Relaxed structures from a DFT study of Pt(CH2CHCH2)2 adsorbed on Si-terminated PtSi(011) (axes b < a < c) precovered with 5.7 I per nm²

They can include metastable forms and reference structures, such as a clean host or a free molecule. Learned potentials proposed many of the starting structures, and made any amorphous part.

A slab (C6H10I9Pt49Si48), relaxed in rev-vdW-DF2 with the first 48 atoms held:
122
Lattice="13.2958 0 0 -5.9615 11.8844 0 0 0 27.5" pbc="T T F"
Si 6.135 1.099 6
Si 12.101 1.52 6
Si 1.321 4.07 6
Si 7.286 4.491 6
Si -3.494 7.041 6
Si 2.472 7.462 6
Si 4.988 10.012 6
Si -2.342 10.433 6
Pt 3.877 0.831 6.859
Pt 8.06 2.352 6.859
Pt -0.938 3.802 6.859
Pt 3.245 5.323 6.859
Pt 7.544 6.773 6.859
Pt -1.569 8.294 6.859
Pt 2.729 9.744 6.859
Pt 6.912 11.265 6.859
Pt 10.164 0.376 7.21
Pt 1.167 1.826 7.21
Pt 5.35 3.347 7.21
Pt 9.648 4.797 7.21
Pt 0.535 6.318 7.21
Pt 4.834 7.768 7.21
Pt -4.279 9.289 7.21
Pt 0.019 10.739 7.21
Si 7.906 0.108 8.069
Si 10.422 2.658 8.069
Si 3.091 3.079 8.069
Si 5.607 5.629 8.069
Si -1.723 6.051 8.069
Si 0.793 8.601 8.069
Si 6.758 9.022 8.069
Si -4.021 11.572 8.069
Si 4.608 0.151 9.099
Si 7.124 2.701 9.099
Si -0.206 3.122 9.099
Si 2.31 5.672 9.099
Si 8.275 6.093 9.099
Si -2.505 8.643 9.099
Si 3.461 9.065 9.099
Si 5.977 11.615 9.099
Pt 0.567 0.984 9.958
Pt 4.866 2.433 9.958
Pt 9.049 3.955 9.958
Pt 0.051 5.405 9.958
Pt 4.234 6.926 9.958
Pt 8.533 8.376 9.958
Pt -0.58 9.897 9.958
Pt 3.719 11.347 9.958
Pt 6.937 0.468 10.242
Pt 11.159 1.962 10.242
Pt 2.165 3.439 10.262
Pt 6.36 4.937 10.281
Pt -2.687 6.405 10.264
Pt 1.526 7.906 10.253
Pt 5.814 9.381 10.292
Pt -3.258 10.879 10.293
Si 8.901 1.668 11.122
Si -1.932 4.252 11.094
Si 6.525 7.232 11.114
Si -0.727 7.616 11.122
Si 1.723 10.209 11.067
Si 7.809 10.558 11.111
Si 2.867 1.285 11.179
Si 4.131 4.63 11.15
Si -0.375 1.227 12.24
Si 0.8 4.639 12.249
Si 3.207 7.198 12.201
Si 4.416 10.565 12.235
Si 5.494 1.597 12.286
Si 8.04 4.191 12.271
Si 9.184 7.567 12.268
Si -1.623 10.152 12.324
Pt 0.414 11.316 12.939
Pt 10.57 1.002 12.977
Pt 1.597 2.448 13.035
Pt 5.672 3.858 12.971
Pt 10.076 5.336 12.987
Pt 0.912 6.979 13.022
Pt -3.962 9.855 13.043
Pt 5.155 8.377 13.066
Pt -1.144 3.404 13.192
Pt 7.255 6.415 13.194
Pt 2.449 9.392 13.187
Pt 6.692 10.868 13.171
Pt 3.548 0.422 13.342
Pt 7.891 1.917 13.307
Pt 3.044 4.98 13.262
Pt -1.785 7.828 13.275
Si 9.869 3.156 14.111
Si -0.836 5.669 14.093
Si 7.371 8.698 14.149
Si 0.162 9.139 14.124
Si 2.839 11.62 14.126
Si 3.759 2.804 14.185
Si 1.248 0.213 14.344
Si 4.513 6.508 14.482
H -0.872 11.667 15.623
I 6.59 5.342 15.696
Pt -3.458 10.671 15.73
I -2.962 7.623 15.817
I 6.928 1.54 15.851
C -0.168 9.621 15.933
I -0.083 1.765 15.956
C 7.219 8.835 16.054
H 6.126 8.777 16.226
C -1.126 10.758 16.16
H 7.043 10.992 16.233
H 0.824 9.977 16.284
I 0.065 5.492 16.413
I 3.884 11.146 16.364
H -0.42 8.726 16.522
C 7.704 10.165 16.5
I 9.888 3.6 16.576
I 3.443 7.301 16.624
H 7.699 8.002 16.578
I 3.627 2.951 16.697
C -1.904 10.914 17.305
C -4.677 10.399 17.536
H 3.838 0.035 17.67
H -1.953 10.108 18.042
H -4.281 9.556 18.108
H -4.694 11.361 18.053

A slab (C6H10I9Pt49Si48), relaxed in rev-vdW-DF2 with the first 48 atoms held:
122
Lattice="13.2958 0 0 -5.9615 11.8844 0 0 0 27.5" pbc="T T F"
Si 6.135 1.099 6
Si 12.101 1.52 6
Si 1.321 4.07 6
Si 7.286 4.491 6
Si -3.494 7.041 6
Si 2.472 7.462 6
Si 4.988 10.012 6
Si -2.342 10.433 6
Pt 3.877 0.831 6.859
Pt 8.06 2.352 6.859
Pt -0.938 3.802 6.859
Pt 3.245 5.323 6.859
Pt 7.544 6.773 6.859
Pt -1.569 8.294 6.859
Pt 2.729 9.744 6.859
Pt 6.912 11.265 6.859
Pt 10.164 0.376 7.21
Pt 1.167 1.826 7.21
Pt 5.35 3.347 7.21
Pt 9.648 4.797 7.21
Pt 0.535 6.318 7.21
Pt 4.834 7.768 7.21
Pt -4.279 9.289 7.21
Pt 0.019 10.739 7.21
Si 7.906 0.108 8.069
Si 10.422 2.658 8.069
Si 3.091 3.079 8.069
Si 5.607 5.629 8.069
Si -1.723 6.051 8.069
Si 0.793 8.601 8.069
Si 6.758 9.022 8.069
Si -4.021 11.572 8.069
Si 4.608 0.151 9.099
Si 7.124 2.701 9.099
Si -0.206 3.122 9.099
Si 2.31 5.672 9.099
Si 8.275 6.093 9.099
Si -2.505 8.643 9.099
Si 3.461 9.065 9.099
Si 5.977 11.615 9.099
Pt 0.567 0.984 9.958
Pt 4.866 2.433 9.958
Pt 9.049 3.955 9.958
Pt 0.051 5.405 9.958
Pt 4.234 6.926 9.958
Pt 8.533 8.376 9.958
Pt -0.58 9.897 9.958
Pt 3.719 11.347 9.958
Pt 6.944 0.469 10.294
Pt 11.156 1.982 10.282
Pt 2.131 3.43 10.296
Pt 6.367 4.925 10.264
Pt -2.699 6.399 10.265
Pt 1.549 7.906 10.255
Pt 5.835 9.378 10.289
Pt -3.272 10.876 10.295
Si -0.703 7.59 11.048
Si 2.852 1.288 11.111
Si 8.906 1.68 11.132
Si 4.123 4.626 11.087
Si 1.696 10.208 11.107
Si -1.992 4.288 11.154
Si 6.561 7.215 11.157
Si 7.807 10.56 11.166
Si -0.488 1.27 12.185
Si 5.55 1.649 12.239
Si 0.699 4.61 12.24
Si 3.221 7.193 12.247
Si -1.587 10.112 12.239
Si 4.397 10.553 12.223
Si 8.047 4.238 12.323
Si 9.202 7.573 12.278
Pt 10.493 0.986 13.041
Pt 5.678 3.96 13.034
Pt 0.899 6.921 13.036
Pt 5.21 8.391 13.038
Pt -3.985 9.828 13.043
Pt 1.492 2.398 13.089
Pt 10.059 5.357 13.135
Pt -1.765 7.861 13.116
Pt 0.417 11.275 13.066
Pt 3.662 0.483 13.16
Pt -1.221 3.426 13.237
Pt 2.999 4.907 13.163
Pt 2.443 9.344 13.188
Pt 6.648 10.94 13.235
Pt 7.847 1.958 13.267
Pt 7.264 6.452 13.357
Si 3.742 2.757 14.12
Si 4.914 6.176 14.08
Si 0.163 9.021 14.134
Si 7.373 8.848 14.224
Si 2.817 11.558 14.181
Si 9.851 3.103 14.264
Si -0.772 5.662 14.306
Si 0.699 0.607 14.515
Pt -2.45 6.733 15.519
I -3.137 11.193 15.541
I 6.768 0.925 15.717
I 8.262 5.76 15.87
C -0.257 9.097 15.998
I 0.809 4.787 16.122
H 10.182 1.761 16.176
C 9.775 2.793 16.156
H -0.88 9.989 16.154
I 3.778 10.565 16.293
H 8.723 2.731 16.463
I 4.369 6.582 16.458
H 0.707 9.296 16.506
I 3.868 2.758 16.648
C -0.879 7.866 16.607
I 7.382 9.125 16.731
I -0.258 1.175 16.766
H -1.724 3.888 16.846
H -0.136 7.112 16.876
C 10.544 3.632 17.112
C -2.094 7.807 17.335
H -2.759 8.676 17.384
H -2.186 7.103 18.166
C 10.065 4.038 18.297
H 9.05 3.793 18.622
H 10.682 4.617 18.986

A slab (C6H10I9Pt49Si48), relaxed in rev-vdW-DF2 with the first 48 atoms held:
122
Lattice="13.2958 0 0 -5.9615 11.8844 0 0 0 27.5" pbc="T T F"
Si 6.135 1.099 6
Si 12.101 1.52 6
Si 1.321 4.07 6
Si 7.286 4.491 6
Si -3.494 7.041 6
Si 2.472 7.462 6
Si 4.988 10.012 6
Si -2.342 10.433 6
Pt 3.877 0.831 6.859
Pt 8.06 2.352 6.859
Pt -0.938 3.802 6.859
Pt 3.245 5.323 6.859
Pt 7.544 6.773 6.859
Pt -1.569 8.294 6.859
Pt 2.729 9.744 6.859
Pt 6.912 11.265 6.859
Pt 10.164 0.376 7.21
Pt 1.167 1.826 7.21
Pt 5.35 3.347 7.21
Pt 9.648 4.797 7.21
Pt 0.535 6.318 7.21
Pt 4.834 7.768 7.21
Pt -4.279 9.289 7.21
Pt 0.019 10.739 7.21
Si 7.906 0.108 8.069
Si 10.422 2.658 8.069
Si 3.091 3.079 8.069
Si 5.607 5.629 8.069
Si -1.723 6.051 8.069
Si 0.793 8.601 8.069
Si 6.758 9.022 8.069
Si -4.021 11.572 8.069
Si 4.608 0.151 9.099
Si 7.124 2.701 9.099
Si -0.206 3.122 9.099
Si 2.31 5.672 9.099
Si 8.275 6.093 9.099
Si -2.505 8.643 9.099
Si 3.461 9.065 9.099
Si 5.977 11.615 9.099
Pt 0.567 0.984 9.958
Pt 4.866 2.433 9.958
Pt 9.049 3.955 9.958
Pt 0.051 5.405 9.958
Pt 4.234 6.926 9.958
Pt 8.533 8.376 9.958
Pt -0.58 9.897 9.958
Pt 3.719 11.347 9.958
Pt 6.358 4.933 10.241
Pt 5.789 9.366 10.248
Pt 6.976 0.47 10.276
Pt 11.157 1.947 10.276
Pt 2.108 3.432 10.296
Pt -2.672 6.403 10.253
Pt 1.545 7.896 10.296
Pt -3.287 10.887 10.284
Si 4.098 4.635 11.039
Si 2.829 1.304 11.122
Si -1.973 4.257 11.118
Si 6.551 7.231 11.119
Si -0.673 7.571 11.109
Si 1.739 10.192 11.135
Si 7.751 10.581 11.113
Si 8.948 1.645 11.166
Si 5.585 1.627 12.232
Si 8.046 4.201 12.225
Si -1.565 10.134 12.218
Si -0.422 1.296 12.277
Si 0.687 4.664 12.299
Si 3.182 7.226 12.266
Si 9.199 7.595 12.255
Si 4.375 10.598 12.287
Pt 5.679 3.978 12.931
Pt 9.993 5.442 13.043
Pt 5.218 8.398 13.011
Pt -3.893 9.871 13.043
Pt 0.4 11.315 13.024
Pt 10.477 1.039 13.098
Pt 3.016 4.913 13.143
Pt -1.798 7.91 13.145
Pt 3.663 0.407 13.156
Pt 1.64 2.383 13.175
Pt 0.891 6.956 13.178
Pt 7.81 1.966 13.255
Pt -1.297 3.517 13.265
Pt 7.245 6.394 13.294
Pt 2.459 9.395 13.277
Pt 6.782 10.888 13.282
Si 4.908 6.181 14.008
Si 3.946 2.709 14.064
Si 7.509 8.698 14.149
Si 1.504 0.078 14.235
Si -1.084 5.822 14.162
Si 2.533 11.691 14.196
Si 9.674 3.229 14.33
Si 0.098 9.17 14.301
I 0.222 3.006 15.528
I 5.581 11.747 15.571
I 7.966 5.166 15.691
Pt 1.609 8.173 15.765
C -0.972 6.071 16.032
C 2.32 11.376 16.047
H 1.152 5.481 16.228
H 3.823 9.753 16.187
I -1.485 9.948 16.16
H 1.233 11.482 16.219
H -1.586 6.96 16.259
I 4.793 2.44 16.388
I 4.257 6.405 16.421
C 0.437 6.259 16.502
C 2.801 10.017 16.466
H 8.773 0.275 16.649
H -1.44 5.219 16.557
I 7.639 8.622 16.643
I 1.7 0.164 16.803
I 10.078 2.823 16.962
C 0.765 7.081 17.568
C 2.239 9.348 17.552
H -0.002 7.698 18.042
H 2.861 8.677 18.147
H 1.366 9.767 18.058
H 1.639 6.848 18.177

A slab (C6H10I9Pt49Si48), relaxed in rev-vdW-DF2 with the first 48 atoms held:
122
Lattice="13.2958 0 0 -5.9615 11.8844 0 0 0 27.5" pbc="T T F"
Si 6.135 1.099 6
Si 12.101 1.52 6
Si 1.321 4.07 6
Si 7.286 4.491 6
Si -3.494 7.041 6
Si 2.472 7.462 6
Si 4.988 10.012 6
Si -2.342 10.433 6
Pt 3.877 0.831 6.859
Pt 8.06 2.352 6.859
Pt -0.938 3.802 6.859
Pt 3.245 5.323 6.859
Pt 7.544 6.773 6.859
Pt -1.569 8.294 6.859
Pt 2.729 9.744 6.859
Pt 6.912 11.265 6.859
Pt 10.164 0.376 7.21
Pt 1.167 1.826 7.21
Pt 5.35 3.347 7.21
Pt 9.648 4.797 7.21
Pt 0.535 6.318 7.21
Pt 4.834 7.768 7.21
Pt -4.279 9.289 7.21
Pt 0.019 10.739 7.21
Si 7.906 0.108 8.069
Si 10.422 2.658 8.069
Si 3.091 3.079 8.069
Si 5.607 5.629 8.069
Si -1.723 6.051 8.069
Si 0.793 8.601 8.069
Si 6.758 9.022 8.069
Si -4.021 11.572 8.069
Si 4.608 0.151 9.099
Si 7.124 2.701 9.099
Si -0.206 3.122 9.099
Si 2.31 5.672 9.099
Si 8.275 6.093 9.099
Si -2.505 8.643 9.099
Si 3.461 9.065 9.099
Si 5.977 11.615 9.099
Pt 0.567 0.984 9.958
Pt 4.866 2.433 9.958
Pt 9.049 3.955 9.958
Pt 0.051 5.405 9.958
Pt 4.234 6.926 9.958
Pt 8.533 8.376 9.958
Pt -0.58 9.897 9.958
Pt 3.719 11.347 9.958
Pt 11.171 1.978 10.244
Pt 6.364 4.925 10.248
Pt 6.967 0.443 10.292
Pt 2.123 3.439 10.25
Pt -2.696 6.417 10.253
Pt 1.546 7.91 10.282
Pt 5.811 9.361 10.262
Pt -3.284 10.885 10.287
Si 2.864 1.302 11.086
Si 8.914 1.656 11.128
Si -1.968 4.286 11.076
Si 4.106 4.631 11.061
Si 6.58 7.211 11.135
Si -0.707 7.615 11.089
Si 7.763 10.572 11.146
Si 1.717 10.189 11.219
Si 4.389 10.509 12.188
Si -0.4 1.23 12.278
Si 5.574 1.595 12.26
Si 8.056 4.185 12.264
Si 0.723 4.633 12.275
Si 3.217 7.222 12.256
Si 9.239 7.588 12.294
Si -1.593 10.141 12.252
Pt 10.533 0.989 12.936
Pt 1.571 2.442 13.045
Pt 5.691 3.933 12.957
Pt 10.066 5.378 13.047
Pt 0.933 6.942 13.028
Pt 5.243 8.348 12.983
Pt -1.212 3.396 13.136
Pt -3.93 9.906 13.062
Pt 0.365 11.25 13.062
Pt 3.6 0.442 13.181
Pt 3.022 4.905 13.169
Pt -1.752 7.884 13.196
Pt 7.886 1.942 13.286
Pt 7.285 6.369 13.32
Pt 6.686 10.855 13.295
Pt 2.484 9.388 13.403
Si 4.929 6.154 14.019
Si 1.351 0.226 14.149
Si 3.829 2.744 14.083
Si -0.969 5.714 14.057
Si 9.871 3.128 14.207
Si 7.542 8.684 14.154
Si 3.071 11.524 14.278
Si 0.127 9.103 14.364
Pt 1.685 7.881 15.608
I 7.909 5.157 15.74
I 5.148 11.033 15.839
I 7.329 0.803 15.87
C -0.665 5.617 15.92
H 1.483 5.146 16.064
H -0.954 4.604 16.247
I -1.59 9.679 16.198
C 0.726 5.877 16.371
H -1.377 6.325 16.381
I 4.397 6.689 16.407
I 1.026 0.827 16.545
I 4.339 2.708 16.528
I 7.929 8.748 16.629
H 2.876 9.957 16.644
I 10.456 2.795 16.693
C 2.082 9.391 17.139
H 1.13 9.934 17.148
C 1.008 6.729 17.429
H 0.189 7.274 17.905
H 1.908 6.586 18.023
H 4.591 9.233 18.321
C 2.479 8.975 18.484
C 3.744 8.943 18.947
H 1.675 8.697 19.174
H 3.965 8.652 19.975

A slab (C6H10I9Pt49Si48), relaxed in rev-vdW-DF2 with the first 48 atoms held:
122
Lattice="13.2958 0 0 -5.9615 11.8844 0 0 0 27.5" pbc="T T F"
Si 6.135 1.099 6
Si 12.101 1.52 6
Si 1.321 4.07 6
Si 7.286 4.491 6
Si -3.494 7.041 6
Si 2.472 7.462 6
Si 4.988 10.012 6
Si -2.342 10.433 6
Pt 3.877 0.831 6.859
Pt 8.06 2.352 6.859
Pt -0.938 3.802 6.859
Pt 3.245 5.323 6.859
Pt 7.544 6.773 6.859
Pt -1.569 8.294 6.859
Pt 2.729 9.744 6.859
Pt 6.912 11.265 6.859
Pt 10.164 0.376 7.21
Pt 1.167 1.826 7.21
Pt 5.35 3.347 7.21
Pt 9.648 4.797 7.21
Pt 0.535 6.318 7.21
Pt 4.834 7.768 7.21
Pt -4.279 9.289 7.21
Pt 0.019 10.739 7.21
Si 7.906 0.108 8.069
Si 10.422 2.658 8.069
Si 3.091 3.079 8.069
Si 5.607 5.629 8.069
Si -1.723 6.051 8.069
Si 0.793 8.601 8.069
Si 6.758 9.022 8.069
Si -4.021 11.572 8.069
Si 4.608 0.151 9.099
Si 7.124 2.701 9.099
Si -0.206 3.122 9.099
Si 2.31 5.672 9.099
Si 8.275 6.093 9.099
Si -2.505 8.643 9.099
Si 3.461 9.065 9.099
Si 5.977 11.615 9.099
Pt 0.567 0.984 9.958
Pt 4.866 2.433 9.958
Pt 9.049 3.955 9.958
Pt 0.051 5.405 9.958
Pt 4.234 6.926 9.958
Pt 8.533 8.376 9.958
Pt -0.58 9.897 9.958
Pt 3.719 11.347 9.958
Pt 6.941 0.461 10.259
Pt 11.164 1.947 10.253
Pt 2.144 3.444 10.277
Pt 6.36 4.951 10.291
Pt -2.673 6.389 10.274
Pt 1.526 7.908 10.278
Pt 5.812 9.368 10.344
Pt -3.26 10.894 10.258
Si 2.852 1.306 11.128
Si 8.905 1.668 11.097
Si -1.906 4.231 11.119
Si 4.129 4.637 11.138
Si -0.723 7.614 11.136
Si 1.718 10.209 11.084
Si 7.793 10.572 11.094
Si 6.488 7.237 11.182
Si -0.41 1.208 12.232
Si 8.025 4.208 12.249
Si 3.281 7.222 12.244
Si 9.209 7.513 12.198
Si 5.479 1.606 12.25
Si 0.78 4.646 12.259
Si -1.604 10.146 12.289
Si 4.434 10.523 12.254
Pt -3.932 9.843 12.938
Pt 10.516 0.973 12.989
Pt 1.571 2.461 13.014
Pt 5.662 3.87 12.981
Pt 10.073 5.324 12.992
Pt 0.388 11.305 12.978
Pt 0.923 6.948 13.058
Pt 3.514 0.43 13.238
Pt 7.837 1.938 13.226
Pt 7.292 6.399 13.226
Pt 2.453 9.381 13.197
Pt 6.744 10.891 13.187
Pt -1.166 3.4 13.273
Pt 3.063 4.991 13.256
Pt -1.79 7.847 13.29
Pt 5.203 8.368 13.254
Si 3.753 2.779 14.115
Si 9.799 3.152 14.088
Si -0.891 5.699 14.124
Si 0.195 9.112 14.138
Si 2.81 11.601 14.173
Si 7.795 8.544 14.282
Si -4.615 11.859 14.338
Si 4.417 6.531 14.601
I -0.119 2.252 15.612
Pt 6.245 9.564 15.591
I 6.917 1.063 15.734
I 6.492 5.396 15.747
I -3.416 7.696 15.825
H 2.832 7.881 15.85
H 2.612 6.157 16.242
C 3.362 6.96 16.157
H -3.759 10.476 16.193
C -4.49 11.3 16.199
I 3.985 10.893 16.45
I 9.653 3.483 16.566
I -0.329 5.708 16.572
I -0.07 9.503 16.596
H 1.929 0.271 16.728
I 3.76 2.706 16.653
C 7.53 10.912 16.865
H 6.859 11.748 17.085
C 4.104 7.145 17.425
H 4.82 7.976 17.454
C 7.264 9.702 17.53
H 8.033 8.931 17.608
H 6.497 9.689 18.309
H 3.263 5.53 18.516
C 3.962 6.369 18.508
H 4.535 6.553 19.418

A slab (C6H10I9Pt49Si48), relaxed in rev-vdW-DF2 with the first 48 atoms held:
122
Lattice="13.2958 0 0 -5.9615 11.8844 0 0 0 27.5" pbc="T T F"
Si 6.135 1.099 6
Si 12.101 1.52 6
Si 1.321 4.07 6
Si 7.286 4.491 6
Si -3.494 7.041 6
Si 2.472 7.462 6
Si 4.988 10.012 6
Si -2.342 10.433 6
Pt 3.877 0.831 6.859
Pt 8.06 2.352 6.859
Pt -0.938 3.802 6.859
Pt 3.245 5.323 6.859
Pt 7.544 6.773 6.859
Pt -1.569 8.294 6.859
Pt 2.729 9.744 6.859
Pt 6.912 11.265 6.859
Pt 10.164 0.376 7.21
Pt 1.167 1.826 7.21
Pt 5.35 3.347 7.21
Pt 9.648 4.797 7.21
Pt 0.535 6.318 7.21
Pt 4.834 7.768 7.21
Pt -4.279 9.289 7.21
Pt 0.019 10.739 7.21
Si 7.906 0.108 8.069
Si 10.422 2.658 8.069
Si 3.091 3.079 8.069
Si 5.607 5.629 8.069
Si -1.723 6.051 8.069
Si 0.793 8.601 8.069
Si 6.758 9.022 8.069
Si -4.021 11.572 8.069
Si 4.608 0.151 9.099
Si 7.124 2.701 9.099
Si -0.206 3.122 9.099
Si 2.31 5.672 9.099
Si 8.275 6.093 9.099
Si -2.505 8.643 9.099
Si 3.461 9.065 9.099
Si 5.977 11.615 9.099
Pt 0.567 0.984 9.958
Pt 4.866 2.433 9.958
Pt 9.049 3.955 9.958
Pt 0.051 5.405 9.958
Pt 4.234 6.926 9.958
Pt 8.533 8.376 9.958
Pt -0.58 9.897 9.958
Pt 3.719 11.347 9.958
Pt 6.954 0.461 10.285
Pt 11.167 1.961 10.317
Pt 2.123 3.442 10.259
Pt 6.366 4.925 10.273
Pt -2.688 6.41 10.264
Pt 1.553 7.926 10.29
Pt 5.798 9.375 10.267
Pt -3.265 10.873 10.267
Si 2.849 1.3 11.079
Si 8.932 1.632 11.125
Si -1.967 4.271 11.103
Si 4.118 4.622 11.082
Si 6.525 7.233 11.088
Si -0.697 7.595 11.082
Si 7.789 10.561 11.08
Si 1.71 10.222 11.175
Si 5.524 1.643 12.244
Si 4.392 10.545 12.225
Si -0.458 1.209 12.288
Si 8.034 4.206 12.279
Si 0.719 4.606 12.268
Si 3.228 7.185 12.284
Si 9.215 7.564 12.284
Si -1.604 10.119 12.271
Pt 1.535 2.405 13.045
Pt -3.923 9.882 13.05
Pt 0.341 11.271 13.015
Pt 5.675 3.948 13.068
Pt 10.044 5.366 13.056
Pt 0.906 6.922 13.062
Pt 5.224 8.344 13.061
Pt 3.567 0.437 13.169
Pt 10.512 0.918 13.181
Pt 7.851 1.973 13.184
Pt -1.229 3.388 13.188
Pt 3.014 4.889 13.168
Pt 7.242 6.368 13.18
Pt -1.769 7.84 13.183
Pt 6.703 10.814 13.177
Pt 2.492 9.371 13.298
Si 1.309 0.168 14.12
Si 3.785 2.729 14.1
Si 9.803 3.138 14.148
Si -0.967 5.681 14.108
Si 4.957 6.124 14.115
Si 7.508 8.657 14.104
Si 0.206 9.072 14.132
Si 3.278 11.292 14.572
I 7.172 0.668 15.6
I -0.192 5.135 16.403
I 8.169 8.069 16.421
I 0.728 0.399 16.513
I 4.152 2.47 16.548
I 9.298 3.735 16.511
I 4.249 6.511 16.452
I -0.618 9.234 16.475
I 4.412 10.758 16.733
H 11.829 2.333 17.887
H 7.22 9.732 18.707
H 0.774 2.714 18.859
C 11.951 2.27 18.973
H 9.96 1.469 19.236
C -0.042 2.43 19.525
H -4.085 10.961 19.483
Pt 12.586 0.356 19.63
C 10.892 1.72 19.745
C 7.196 10.2 19.696
H 5.076 9.817 19.928
C -4.973 10.961 20.117
C 5.947 10.304 20.368
H 0.085 2.72 20.572
H 10.803 1.95 20.81
H -4.792 11.145 21.18
H 5.909 10.439 21.453

A slab (I9Pt48Si48), relaxed in rev-vdW-DF2 with the first 48 atoms held:
105
Lattice="13.2958 0 0 -5.9615 11.8844 0 0 0 27.5" pbc="T T F"
Si 6.135 1.099 6
Si 12.101 1.52 6
Si 1.321 4.07 6
Si 7.286 4.491 6
Si -3.494 7.041 6
Si 2.472 7.462 6
Si 4.988 10.012 6
Si -2.342 10.433 6
Pt 3.877 0.831 6.859
Pt 8.06 2.352 6.859
Pt -0.938 3.802 6.859
Pt 3.245 5.323 6.859
Pt 7.544 6.773 6.859
Pt -1.569 8.294 6.859
Pt 2.729 9.744 6.859
Pt 6.912 11.265 6.859
Pt 10.164 0.376 7.21
Pt 1.167 1.826 7.21
Pt 5.35 3.347 7.21
Pt 9.648 4.797 7.21
Pt 0.535 6.318 7.21
Pt 4.834 7.768 7.21
Pt -4.279 9.289 7.21
Pt 0.019 10.739 7.21
Si 7.906 0.108 8.069
Si 10.422 2.658 8.069
Si 3.091 3.079 8.069
Si 5.607 5.629 8.069
Si -1.723 6.051 8.069
Si 0.793 8.601 8.069
Si 6.758 9.022 8.069
Si -4.021 11.572 8.069
Si 4.608 0.151 9.099
Si 7.124 2.701 9.099
Si -0.206 3.122 9.099
Si 2.31 5.672 9.099
Si 8.275 6.093 9.099
Si -2.505 8.643 9.099
Si 3.461 9.065 9.099
Si 5.977 11.615 9.099
Pt 0.567 0.984 9.958
Pt 4.866 2.433 9.958
Pt 9.049 3.955 9.958
Pt 0.051 5.405 9.958
Pt 4.234 6.926 9.958
Pt 8.533 8.376 9.958
Pt -0.58 9.897 9.958
Pt 3.719 11.347 9.958
Pt 2.126 3.437 10.246
Pt 6.956 0.466 10.269
Pt 11.168 1.964 10.304
Pt 6.358 4.928 10.282
Pt -2.693 6.414 10.274
Pt 1.548 7.931 10.267
Pt 5.81 9.364 10.287
Pt -3.259 10.874 10.271
Si 2.856 1.298 11.073
Si 8.927 1.634 11.127
Si -1.965 4.277 11.103
Si 4.111 4.618 11.1
Si 6.543 7.224 11.124
Si -0.702 7.605 11.103
Si 7.798 10.561 11.081
Si 1.691 10.224 11.165
Si 5.521 1.638 12.245
Si 3.237 7.199 12.245
Si 4.409 10.52 12.211
Si -0.451 1.223 12.269
Si 8.051 4.205 12.26
Si 0.727 4.62 12.266
Si 9.225 7.587 12.304
Si -1.586 10.137 12.279
Pt 1.538 2.428 13.017
Pt 0.913 6.943 12.982
Pt 0.363 11.306 13.003
Pt 10.527 0.924 13.104
Pt 5.662 3.946 13.051
Pt 10.038 5.368 13.072
Pt 5.22 8.342 13.104
Pt -3.92 9.905 13.055
Pt 3.558 0.444 13.174
Pt 7.849 1.981 13.196
Pt -1.208 3.408 13.186
Pt 3.021 4.908 13.19
Pt 7.274 6.4 13.244
Pt -1.79 7.87 13.211
Pt 6.705 10.821 13.168
Pt 2.468 9.378 13.273
Si 1.288 0.206 14.106
Si 3.765 2.731 14.096
Si 9.851 3.094 14.145
Si -0.976 5.731 14.099
Si 4.833 6.22 14.236
Si 7.513 8.707 14.153
Si 0.168 9.076 14.158
Si 3.22 11.353 14.49
I 7.119 0.667 15.641
I 6.849 5.117 15.746
I 3.41 6.651 16.271
I 0.491 0.758 16.38
I -0.43 5.657 16.509
I 8.19 8.613 16.539
I 4.038 2.461 16.56
I 9.881 3.13 16.641
I 4.359 10.596 16.579
